Computed values

Within r2SCAN + Landauer transport, carbon incorporated interstitially at the asymmetric Σ75 (3 -4 0)/(2 -11 10) interface between CsCl-type RuAl grains misoriented by 52.2° (ML-potential energy ranking 1 of 125 (1 = lowest energy), solute loading 0.75 atoms per nm²) (remark: this method missed its lab check on pure metals' clean boundaries) is found to have a segregation-induced change in GB specific resistance of 0.184 fΩ m², a Sharvin-corrected specific resistance of 1.52 fΩ m², an average electron reflection coefficient, incident from the (3 -4 0) grain of 67.4 %, an average electron reflection coefficient, incident from the (2 -11 10) grain of 67.5 % and a Landauer G/A of 0.4426 ×10¹⁵ S/m².

Within r²SCAN, a Zn atom (bonded to 4 O; to 5 O without the defect; 2.60 Å from the defect) at an O vacancy holding one H (charge +1; as H on metal; the missing O was bonded to 2 In and 2 Zn; nearest metals Zn at 1.8 Å, In at 2.2 Å, In at 2.4 Å, Zn at 2.6 Å and Zn at 3.0 Å) in amorphous ternary oxide containing indium and zinc in a mole ratio of 1 to 3 (remark: not checked against measurements; a learned potential made the glass; without the cell's charged background, about 0.2 eV higher per unit of positive charge; with the core hole its sign may differ) is found to have an initial-state chemical shift of the Zn 1s binding energy from its mean in the defect-free film of -0.06 eV and a Zn 1s binding energy shift in the initial-state approximation, relative to the same atom without the defect of 0.23 eV.

the gas-phase reaction W(CO)5(PEt3) → W(CO)4(PEt3) + CO was studied in a collision-limit estimate on ωB97M-V//PBE0-D3(BJ) (remark: not checked against measurements), where its upper-limit estimate of log10(k_∞ / s⁻¹) at T = 200 °C equals -1.7, its upper-limit estimate of log10(k_∞ / s⁻¹) at T = 300 °C equals 1.8 and its upper-limit estimate of log10(k_∞ / s⁻¹) at T = 400 °C equals 4.2.

Within LAK on r2SCAN geometries, an O atom (of a hydroxyl; neighbours Zn at 2.20 Å (which has 4 O), In at 2.21 Å (5 O), In at 2.26 Å (5 O); H at 0.975 Å; 0.97 Å from the defect) at interstitial H (charge +1; as a hydroxyl; nearest metals Zn at 2.6 Å, In at 2.6 Å, In at 2.7 Å, Zn at 2.9 Å and Zn at 3.1 Å) in reduced-density amorphous InGaZnO4 (ρ = 5.24 g cm⁻³) (remark: such values missed their lab check; a learned potential made the glass) is found to have a C_Q(¹⁷O) of -6.10 MHz and a quadrupolar asymmetry of 0.43.

Within B3LYP-D4/C-PCM, Si(NH2)(OH)2-OSiH3 (solvent: water) (bond at the dash intact, prior to any attack) is found to have an internuclear distance of the scissile Si–O bond to the leaving group of 1.635 Å.

A Ga atom (bonded to 5 O at 1.87 to 2.15 Å) in amorphous In-Ga oxide (In:Ga = 3:1) (defect-free, quenched sample 1) was studied in HSE06 on r2SCAN geometries (remark: such values missed their lab check; a learned potential made the glass), where its ⁷¹Ga QCC (C_Q) equals -9.9 MHz.

The initial uptake of MoO2Cl2 with no inhibitor on bare Ir(111) vs. a-HfO2 (6.7 OH/nm²) (under 10 Pa of precursor) was studied in transition-state theory on rev-vdW-DF2//r2SCAN+rVV10 (no better than guessing on published processes) (remark: this method missed its lab check on sticking probabilities; first steps on ideal surfaces, not a film's selectivity; one patch of a glass that a learned potential made; the limits are for a further step that takes 1 s or no time; this approach missed its lab check on selectivity; uptake on Ir(111) may be too high), where its minimum log10 ratio of the uptake rate on Ir(111) to that on HfO2 at 400 °C equals -3.3, its minimum log10 ratio of the uptake rate on Ir(111) to that on HfO2 at 550 °C equals -5.5, its upper limit of the common logarithm of the uptake rate on Ir(111) divided by that on HfO2, 400 °C equals 0.1 and its upper limit of the common logarithm of the uptake rate on Ir(111) divided by that on HfO2, 550 °C equals 0.4.

wurtzite Al0.75Sc0.25N with Zn on 8.33% of the cation sites and Si on 8.33% of the cation sites (stress-free, one quasi-random Al28Sc12Si4Zn4N48 cell, single domain) was studied in DFT-LDA (remark: not checked against measurements), where its piezoelectric tensor component e33 equals 2.36 C/m², its piezoelectric tensor component e31 equals -0.75 C/m², its piezoelectric tensor component e15 equals -0.33 C/m² and its effective thin-film piezoelectric coefficient e31,f equals -2.06 C/m².

Ge on Si's site next to interstitial Cr in diamond cubic Si [Fd-3m] (charge +1, spin 5/2, about C2v symmetry, nucleus: Si with 4 Si at 2.35 to 2.36 Å, 4.53 Å from the atom with the most spin, mean of 4 alike) was studied in HSE, where its Voronoi atomic spin population ρ equals 0.008 electrons, its PAW-sphere s spin population of the atom equals 0.001 electrons, its atomic p spin population ρ_p (PAW sphere) equals 0.001 electrons and its d-orbital spin population in the atom's PAW sphere equals 0.001 electrons.

a Pca2_1 HfO2 (111) slab in vacuum (3 cation layers) (polar axis [001], no adsorbates) was studied in one-shot HSE06 on r2SCAN+rVV10 orbitals and geometries (remark: not checked against measurements; includes the effect of the field from its faces' net charge), where its surface excess energy per unit area relative to the parent crystal, averaged over both sides equals 1.290 J/m² and its E_rel (reference: bulk monoclinic P21/c) equals 674.5 meV per cation.

A Hf atom (bonded to 4 I, and to 2 O of the surface) of intact adsorbed HfI4 on amorphous SiO2 surface with OH at an areal density of 4.1 nm⁻² (θ = 0.69 nm⁻²) was studied in PBEsol ΔSCF on r2SCAN+rVV10 geometries (remark: not checked against measurements; one small patch, and a learned potential made the glass; the surface is metastable, as it has a lower form; less sure for a transition metal in a compound), where its Hf 4f7/2 chemical shift referenced to the hafnium atom bonded to 4 I in the free HfI4 molecule equals -1.04 eV.

Within ωB97M-V without VV10//ωB97X-D3(BJ), gaseous GeMe3(tBu) (name: (tert-butyl)trimethylgermane) (remark: not checked against measurements) is found to have a mean static electronic polarisability of 17.7 Å³.

the Si–N bond-breaking reaction of Si(NHSiH3)2F-NHSiH3 (a cluster representing silicon nitride) with F⁻ and NH4⁺ in water (3 extra explicit H2O, [preassociated etchant] = 1 M, associative mechanism) was studied in ωB97M-V/SMD//B3LYP-D4 (remark: this method missed its lab check), where its electronic energy of the pre-reaction complex with respect to the separated reactants equals -38.1 kJ/mol, its ΔE_elec of TS1 (Si-F formation) vs. separated reactants equals -25.7 kJ/mol, its electronic energy of the first intermediate (adduct) relative to the separated reactants equals -69.7 kJ/mol, its ΔE_elec of the H-transfer transition state TS2 vs. separated reactants equals -36.6 kJ/mol, its INT2 (adduct) electronic energy relative to infinitely separated reactants equals -52.3 kJ/mol and its electronic energy of the silicon–nitrogen bond cleavage transition state (TS3) referenced to the infinitely separated reactants equals -22.3 kJ/mol.

Within ωB97M-V/C-PCM//B3LYP-D4, HCl-induced splitting of Ti(OH)2F-OTi(OH)3 (TiO2 model cluster) at its Ti–O bond under aqueous conditions (pathway with the new ligand coordinating to the metal first, 3 additional explicit waters, preformed etchant complex at 1 mol/L) (remark: this method missed its lab check; includes the metal's uptake of water; the metal may hold too few waters; forms with a further bridge, which can be much lower, were left out) is found to have a Gibbs energy ΔG of the post-reactive complex relative to the reactants at infinite separation (25 °C) of 15.6 kJ/mol.

Within scalar-relativistic r2SCAN, a pair of neutral Mn and Se atoms in vacuum (lowest state found, positive when the dipole vector (− to +) points toward Se) is found to have a dipole moment at a separation of 0.6 Å of 2.53 D, a dipole moment at a separation of 0.7 Å of 1.54 D, a dipole moment at a separation of 0.8 Å of 1.19 D, a dipole moment at a separation of 0.9 Å of 0.36 D, a dipole moment at a separation of 1 Å of -0.35 D and a dipole moment at a separation of 1.1 Å of 0.56 D.

a 6-atom copper nucleus on the surface of monolayer WSe2 (most stable flat-lying geometry) was studied in r2SCAN+rVV10, where its closest Cu···Cu contact within the cluster equals 2.36 Å, its shortest bond length to surface Se equals 2.40 Å, its cluster net charge from Bader analysis equals 0.37 e, its m_s of the cluster (Hirshfeld, net) equals 0.0 μ_B and its cluster/support interaction energy with the isolated cluster kept at its adsorbed geometry (positive for attraction) equals 2.81 eV.

LiNbO3 [R3c] (LiNbO3-type structure, in uniaxial strain normal to (0001), lateral lattice held) was studied in HSE06 on r2SCAN geometries (remark: past the first instability in r2SCAN; on a coarse k-mesh that may miss the band edges), where its band-gap energy at the highest point of the r2SCAN stress–strain curve equals 5.15 eV.

Within r2SCAN+rVV10, the reaction Si-O + HCl → Si-Cl + H-O of one molecule with one Si-O bond in a-SiOC (9 at.% C, H-free, Si42C10O64 supercell) (at one 1.68 Å bond picked for a low product, with the attacked Si bonded to 3 O and 1 C, and the leaving O to 2 Si at an angle of 125° to the bond, with the molecule beside it, before it reacts) (remark: the glass is a bond-switching model) is found to have a Si–O distance (attacked atom to leaving atom) of 1.68 Å, an internuclear distance r between the attacked silicon and the chlorine of the attacking molecule of 4.94 Å, a r(Cl_mol···H_transferred) of 1.29 Å and an interatomic distance between the departing O and the migrating H of 3.80 Å.

the Langmuir–Hinshelwood step cyclo[C(CHCH3)CHCHCHCH](a) + O(a) → cyclo[C(CHCH2)CHCHCHCH](a) + OH(a) over Rh(211) was studied in optB88-vdW//rev-vdW-DF2 (remark: the same calculation in rev-vdW-DF2 missed its lab check), where its transition-state energy relative to the separately adsorbed reactants equals 1.24 eV.

Within harmonic transition-state theory on optB88-vdW//rev-vdW-DF2, the surface dissociation step AlH2F* + * → AlHF* + H* on Al/Ir-terminated IrAl(110) (remark: the same calculation in rev-vdW-DF2 missed its lab check on barriers) is found to have a base-10 logarithm of the reactive sticking coefficient at 300 °C of 0.0.

Si-O bond breaking by HF(aq) in a cluster model of HSQ (SiH2(OH)-OSiH3) (associative attack at 1 molar etchant, with 3 more water molecules included explicitly) was studied in LC-ωPBE-D3(BJ)/SMD//B3LYP-D4 (remark: this method missed its lab check; in ωB97M-V/SMD it lies below a neighboring minimum, so is no barrier from that side), where its ΔG‡(TS2, H transfer) measured from the separated reactants at 25 °C equals 33.3 kJ/mol and its ΔG(TS3, Si–O cleavage) vs. separated reactants at 25 °C equals 34.0 kJ/mol.

CH3C(CH)CH3 adsorbed on Mo(110) was studied in r2SCAN+rVV10//rev-vdW-DF2 (remark: the same calculation in rev-vdW-DF2 missed its lab check), where its formation energy relative to CH4(g) and H2(g) equals 2.26 eV.

Within r2SCAN+rVV10//rev-vdW-DF2, SiH3CH2CHCH2 on the Ni/Si-terminated NiSi(010) surface (b < a < c setting) (remark: the same calculation in rev-vdW-DF2 missed its lab check on binding energies) is found to have a ΔG of adsorption at 200 °C and a pressure of 10 Pa, harmonic adsorbate model of -1.67 eV, a ΔG of adsorption at 300 °C and a pressure of 10 Pa, harmonic adsorbate model of -1.35 eV and a ΔG of adsorption at 400 °C and a pressure of 10 Pa, harmonic adsorbate model of -1.03 eV.

Within ωB97M-V//ωB97X-D3(BJ), the gas-phase silylation reaction MoO2Cl2 + SiHCl3 → MoO2(SiCl3)Cl + HCl is found to have an Eckart tunnelling correction κ for the highest-energy TS at 100 °C of 1.2, an Eckart tunnelling correction κ for the highest-energy TS at 200 °C of 1.1, an Eckart tunnelling correction κ for the highest-energy TS at 300 °C of 1.1 and an Eckart tunnelling correction κ for the highest-energy TS at 400 °C of 1.1.